## BaClF (space group F-43m)
DD-r2SCANH with spin-orbit coupling results
excess of the least direct gap over the band gap by DD-r2SCANH: 0.05 eV

## cesium monoantimonide (space group No. 152)
DD-r2SCANH with spin-orbit coupling results
excess of the least direct gap over the band gap by DD-r2SCANH: 0.11 eV

## Li₂B₂O₃F₂ (space group No. 4)
DD-r2SCANH results
excess of the least direct gap over the band gap by DD-r2SCANH: 0.60 eV

## rock salt silver monobromide
DD-r2SCANH with spin-orbit coupling results
excess of the least direct gap over the band gap by DD-r2SCANH: 1.60 eV

## chalcopyrite copper aluminium disulphide
DD-r2SCANH with spin-orbit coupling results
excess of the least direct gap over the band gap by DD-r2SCANH: 0.00 eV

## Bi2S3 (space group Pnma)
DD-r2SCANH with spin-orbit coupling results
excess of the least direct gap over the band gap by DD-r2SCANH: 0.22 eV

## strontium gallium tantalate (space group No. 87)
DD-r2SCANH with spin-orbit coupling results
excess of the least direct gap over the band gap by DD-r2SCANH: 0.00 eV

## spinel trigermanium tetranitride
DD-r2SCANH with spin-orbit coupling results
excess of the least direct gap over the band gap by DD-r2SCANH: 0.05 eV

## YBi₃O₆ (space group No. 148)
DD-r2SCANH with spin-orbit coupling results
excess of the least direct gap over the band gap by DD-r2SCANH: 0.11 eV

## InGaTe2 (space group R3m)
DD-r2SCANH with spin-orbit coupling results
excess of the least direct gap over the band gap by DD-r2SCANH: 0.00 eV

## K2LiGaAs2 (space group Ibam)
DD-r2SCANH with spin-orbit coupling results
excess of the least direct gap over the band gap by DD-r2SCANH: 0.00 eV

## magnesium tellurite (space group No. 148)
DD-r2SCANH with spin-orbit coupling results
excess of the least direct gap over the band gap by DD-r2SCANH: 0.37 eV

## monoclinic lithium zirconium oxide (space group No. 15)
DD-r2SCANH with spin-orbit coupling results
excess of the least direct gap over the band gap by DD-r2SCANH: 0.02 eV

## cubic rubidium hexafluorogermanate (space group No. 225)
DD-r2SCANH with spin-orbit coupling results
excess of the least direct gap over the band gap by DD-r2SCANH: 0.00 eV

## Tl4TeO5 (space group P-1)
DD-r2SCANH with spin-orbit coupling results
excess of the least direct gap over the band gap by DD-r2SCANH: 0.12 eV

## Na₂LiPO₄ (space group No. 36)
DD-r2SCANH results
excess of the least direct gap over the band gap by DD-r2SCANH: 0.03 eV

## SrAc₂S₄ (space group No. 122)
DD-r2SCANH with spin-orbit coupling results
excess of the least direct gap over the band gap by DD-r2SCANH: 0.00 eV

## NaTaWO₆ (space group No. 46)
DD-r2SCANH with spin-orbit coupling results
excess of the least direct gap over the band gap by DD-r2SCANH: 0.34 eV

## LiLuS2 (space group P-3m1)
DD-r2SCANH with spin-orbit coupling results
excess of the least direct gap over the band gap by DD-r2SCANH: 0.85 eV

## plumbous hydroxide (space group No. 33)
DD-r2SCANH with spin-orbit coupling results
excess of the least direct gap over the band gap by DD-r2SCANH: 0.00 eV

## MoSi₂P₄ (space group No. 194)
DD-r2SCANH with spin-orbit coupling results
excess of the least direct gap over the band gap by DD-r2SCANH: 0.00 eV

## Al₃B₂P₄O₁₆(PO₄) (space group No. 82)
DD-r2SCANH results
excess of the least direct gap over the band gap by DD-r2SCANH: 0.00 eV

## MgGaSe₂Br (space group No. 156)
DD-r2SCANH with spin-orbit coupling results
excess of the least direct gap over the band gap by DD-r2SCANH: 0.00 eV

## MgCN2 (space group R-3m)
DD-r2SCANH results
excess of the least direct gap over the band gap by DD-r2SCANH: 0.70 eV